Calculated properties

When Ti$_3$Ir$_3$Ge$_2$Si [P$\bar{6}$2m] is calculated with DFT-PBEsol, the formation energy is -0.9 eV per atom.